* hexagonal Ti₅Si₃ (space group P6₃/mcm), cadmium diffusion via vacancies, on Ti's site, paired with a vacancy of Ti: optB86b-vdW on r2SCAN geometries (remark: not checked against measurements) solute–vacancy binding energy (positive = attractive) 0.25 eV
* cassiterite (SnO₂), (In_{Sn} + N_{O}) complex, charge +4, C1 symmetry, local vibrational mode: the highest of 4, mainly a stretch of O-N: HSE06 at r2SCAN's lattice (remark: its lab check passed, but had no case like this) harmonic frequency ω 1383 cm⁻¹
* Ru(CH2CHCHCH2)(PhEt) adsorbed on Ru(0001), PhEt: ethylbenzene: detailed balance with unit sticking on rev-vdW-DF2 (remark: this method missed its lab check on binding energies; a bond is so stretched that an adsorbate may be little more than its pieces) common logarithm of the desorption rate coefficient k_des in s⁻¹ at 200 °C -20.2, common logarithm of the desorption rate coefficient k_des in s⁻¹ at 300 °C -13.6, common logarithm of the desorption rate coefficient k_des in s⁻¹ at 400 °C -9.0
* polar orthorhombic Hf₀.₅Zr₀.₅O₂ (space group Pca2_1) with 6.25% of the cations replaced by Sc and 6.25% by P, stress-free, one quasi-random Hf14Zr14Sc2P2O64 cell: HSE06 on r2SCAN+rVV10 geometries (remark: not checked against measurements) calculated electronic band gap (counting any defect levels) 5.40 eV
* beta-Si₃N₄, Tc_{Si}, net spin 1 μB at charge -2 and 0 μB at charge -3, in a metastable form at charge -2: hybrid DFT (HSE06) (remark: one charge is never the lowest (negative U); such barriers missed their lab check, and real ones can be far lower) ΔE_b for electron capture, q = -2 (classical, from potential energy curves along the configuration coordinate) 0.96 eV, E_b (Marcus), electron capture, q = -2 0.87 eV, activation barrier for capture of a hole at charge -3, Marcus model 2.25 eV
* SiO2 on Si0.5Ge0.5(001) strained to Si, Si atom (bonded to 2 Si at 2.33 to 2.34 Å and 1 Ge at 2.38 Å; 0.0 Å from the defect's centre; 0.7 Å into the Si0.5Ge0.5 from the interface) at a Si dangling bond (backed by two Si and one Ge, a model of the Pb1 centre) (charge -1; 0.7 Å into the Si0.5Ge0.5 from the interface) in a stack: hybrid DFT (HSE06) (remark: one small model of the interface; the alloy is an ordered stand-in) ground-state intrinsic atomic orbital (IAO) charge on the silicon atom -0.36 e
* amorphous SiO2 with 4.1 OH per nm², reaction O-H* + O-Al(NMe2)2* → (O)2Al(NMe2)* + HNMe2 (later ligand exchange; following O-H* + Al(NMe2)3 → O-Al(NMe2)2* + HNMe2; the grafted Al is bonded to one O and one OH of the surface), 1.45 nm² cell: transition-state theory on rev-vdW-DF2//r2SCAN+rVV10 (remark: r2SCAN+rVV10 missed its lab check on barriers; may be largely strain; one patch of a glass that a learned potential made; the products lie above the transition state) decimal logarithm of the barrier-crossing rate constant in s⁻¹ from the initial state at 100 °C 11.6, decimal logarithm of the barrier-crossing rate constant in s⁻¹ from the initial state at 200 °C 11.9, decimal logarithm of the barrier-crossing rate constant in s⁻¹ from the initial state at 300 °C 12.1
* dissociation CH₃* → CH₂* + H* on the mixed Co/Si-terminated CoSi(100) surface precovered with 6.8 CH₃ per nm², 1.17 nm² cell: optB88-vdW//rev-vdW-DF2 (remark: the same calculation in rev-vdW-DF2 missed its lab check on clean surfaces' barriers; the layer rearranges into a higher form than its reference, and a lower one may exist) forward activation barrier from the adsorbed reactant 0.46 eV, transition-state energy relative to the separately adsorbed products 0.09 eV
* amorphous form of Ga₂O₃, O atom (bonded to 3 Ga; 3.02 Å from the defect) at interstitial H (charge -1; as H on metal; nearest metals Ga at 1.5 Å, Ga at 2.4 Å, Ga at 3.1 Å, Ga at 3.2 Å and Ga at 3.3 Å): DFT (r2SCAN) (remark: not checked against measurements; a learned potential made the glass; usually not the lowest form at this charge; without the cell's charged background, about 0.2 eV higher per unit of positive charge; with the core hole its sign may differ) O 1s binding energy shift without final-state effects, relative to the O average in the defect-free film -0.58 eV, O 1s binding energy shift in the initial-state approximation, relative to the same atom without the defect -0.13 eV
* NH-terminated TiN(111) (1 ML of NH on the sites of the next N layer), surface N atom (bonded to H and 3 Ti, and to Hf of the adsorbate; donating an H bond to Cl; 0.1 Å above the adsorbate-free surface's top heavy atom; one of 2 alike) beside intact adsorbed HfCl4, coverage 1.08 per nm²: r2SCAN on r2SCAN+rVV10 geometries (remark: an idealized termination) Bader charge on N in the ground state -1.61 e, q_Bader(N) with the core hole (hole charge included) -1.41 e
* orthorhombic CaNiIn₄ (space group Cmcm): r2SCAN with spin–orbit coupling + Boltzmann transport (remark: the same calculation in r2SCAN missed its lab check) phonon-limited electron mean free path at 295 K along the a axis, calculated as ρλ divided by the phonon-limited resistivity 12.6 nm, phonon-limited electron mean free path at 295 K along the b axis, calculated as ρλ divided by the phonon-limited resistivity 10.1 nm, phonon-limited electron mean free path at 295 K along the c axis, calculated as ρλ divided by the phonon-limited resistivity 10.7 nm, a-axis electron mean free path at 295 K (current-weighted average) 13.3 nm, current-weighted average electronic mean free path in the b direction at 295 K 10.8 nm, electron mean free path along [001], weighted by contribution to the current, at 295 K 11.8 nm
* amorphous In-Ga-Zn oxide (In:Ga:Zn = 4:1:1), O atom (bonded to 2 In and 1 Ga; 3.28 Å from the defect) at interstitial H (charge -1; as a hydroxyl; nearest metals Zn at 2.4 Å, In at 2.6 Å, In at 2.7 Å, In at 3.0 Å and In at 3.3 Å): DFT (r2SCAN) (remark: not checked against measurements; a learned potential made the glass; metals trap two of the electrons, and in HSE06 such forms are almost never as stable as charge +1; includes a lasting rearrangement of the glass; without the cell's charged background, about 0.2 eV higher per unit of positive charge; with the core hole its sign may differ) O 1s binding energy shift without final-state effects, relative to the O average in the defect-free film 0.12 eV, O 1s binding energy shift in the initial-state approximation, relative to the same atom without the defect 0.10 eV
* Cl interstitial in an amorphous In-Zn mixed oxide (In:Zn = 1:1 by moles of metal), at a site where it rests at charge -1 as a chloride ion, with Cl bonded to Zn at 2.36 Å, Zn at 2.51 Å, Zn at 2.69 Å, Fermi level at the conduction band minimum, against ½Cl2: DD-PBE0 (remark: a learned potential made the glass; not checked against measurements; one site in one model) E_f (q = -1) -0.89 eV
* bilayer of boron phosphide on WSSe (Se-W-S from the bottom) in AbA Cb stacking, sites lettered from the bottom, anions in capitals, strained to a common lattice: rev-vdW-DF2 with spin-orbit coupling (remark: not checked against measurements) VB edge position at K relative to E_vac on the upper side -5.317 eV, fraction of the VBM probability density in layer 1 from the bottom 44 %, fraction of the VBM probability density in layer 2 from the bottom 56 %, conduction band edge at K with respect to the vacuum level above the slab -4.430 eV, fraction of the CBM probability density in layer 1 from the bottom 2 %, fraction of the CBM probability density in layer 2 from the bottom 98 %
* single Sn-for-Zr substitution 1.1 Å under the terminating Si plane of ZrSi₂(021), axes c < a < b, Sn relaxes off the site: rev-vdW-DF2 (remark: this method missed its lab check on pure metals) substitutional defect formation energy with chemical potentials from solid α-Sn and solid Zr 2.82 eV
* MgO, Y_{Mg}, charge +1: HSE06 (partly with r2SCAN force constants) + T-matrix (remark: not checked against measurements; the defect's scattering is probably a little low; a charged defect's resonance can depend on the cell's size) lowest frequency of resonant phonon scattering, identified from phase shifts, sharp or broad 5.6 THz
* shorted FeCAP made of (001)-oriented Pca21 ZrO₂ and Mo(110) electrodes, 8 cation planes thick, bcc Mo strained to fit the film, abrupt single-domain model, polarization counted from cubic fluorite, with 1 O added for each outermost cation at its top interface, polarized away from the top interface: r2SCAN+rVV10 (remark: the same calculation in HSE06 missed its lab check) electron barrier Φ_e at the interface with negative bound polarization charge 1.69 eV, electron Schottky barrier height with polarization pointing toward the interface 1.38 eV, φ_Bp at the interface where P points from the electrode into the film 2.72 eV, depth of the valence-band maximum below the electrode Fermi level (P toward the interface) 3.02 eV
* metal-insulator-metal stack (amorphous Al₂O₃, TaN(001) electrodes, O excess of 4.8 atoms/nm²), Ta atom (bonded to 5 N at 2.05 to 2.18 Å; 2.2 Å from the defect's centre; in the electrode's outer plane) at an O vacancy (2.0 Å into the amorphous Al2O3 from the electrode's outer plane) in a stack: LAK ΔSCF on r2SCAN geometries (remark: atoms' shifts narrowly missed their lab check; one small model of the interface; the stack has a lower, rebuilt form; includes a wider rearrangement of the stack) E_B(Ta 4f, with defect) − E_B(Ta 4f, same atom without defect) -0.30 eV
* reaction NiCp(NO)* → Ni(cyclo[CCHCHCHCH])(NO)* + H* on Ni/Si-terminated NiSi(111) precovered with 4.3 I per nm², 1.16 nm² cell: rev-vdW-DF2 (remark: this method missed its lab check on clean surfaces' barriers; the layer rearranges into a higher form than its reference, and a lower one may exist; the barrier may be too high, as the path starts above the reactants' lowest state) forward activation barrier from the adsorbed reactant 2.16 eV
* corundum (Al₂O₃), (Zr_{Al} + Hᵢ) complex, charge +1, spin 1/2, about C1 symmetry, nucleus: O with 4 Al at 1.88 to 1.99 Å and 1 H at 2.15 Å, 2.15 Å from the atom with the most spin: hybrid DFT (HSE06) (remark: this charge is never the stable one) p-projected spin magnetization within the atom's PAW sphere 0.026 electrons
* hydroxylated m-ZrO₂(1̄11) at a bridging OH coverage of 4.5 nm⁻², surface Zr atom (bonded to 6 O, and to C of the adsorbate; 1.8 Å below the adsorbate-free surface's top heavy atom) beside intact adsorbed AlEt3, coverage 0.75 per nm²: PBEsol ΔSCF on r2SCAN+rVV10 geometries (remark: its lab check passed, but had no case like this; its calibration, in a metal, may not carry over; a bond of the surface opens; less sure, as electrons probably drifted into a level that the hole pulls down; less sure for a transition metal in a compound) E_B(Zr 3d5/2) (adsorbate-free surface E_vac = 0, calibrated to one experimental line) 185.79 eV
* InN (space group P63mc), Sc on In's site at the inversion domain boundary of the type IDB* on (10-10), charge 0: PBEsol on r2SCAN geometries (remark: not checked against measurements) segregation energy at the site closest to the fault plane (negative = bound) -0.050 eV, segregation energy at the lowest-energy site near the fault (negative = bound) -0.056 eV
* hydroxylated monoclinic HfO₂(1̄11) surface (2.3 terminal OH/nm², 2.3 bridging OH/nm²), C atom (in C4H11O3Si; bonded to 3 H and C; one of 2 alike) of the adsorbed product of the step O-Si(OEt)3* + H2O → O-Si(OH)(OEt)2* + EtOH (earlier: Si(OEt)4 binds at O-H and loses OEt as EtOH), coverage 0.76 per nm²: r2SCAN+rVV10 (remark: the product may have lower forms) C–H bond length 1.09 Å, carbon–carbon bond length 1.51 Å, height above the topmost non-hydrogen atom of the adsorbate-free surface 2.2 Å
* amorphous La₂O₃ network, reaction La-O + H2O → La-OH + H-O of one molecule with one La-O bond, at one 2.34 Å bond picked as typical, with the attacked La bonded to 7 O, and the leaving O to 4 La at angles of 96°, 102° and 102° to the bond: rev-vdW-DF2 on r2SCAN+rVV10 geometries (remark: barely checked against measurements; a learned potential made the glass; other bonds change too; probably about 0.2 eV too low, to judge by coupled cluster on molecules; the search is unsure in glasses with a metal; the attacked bond doesn't fully break) ΔE‡ (relative to the separated gas molecule and glass) 0.39 eV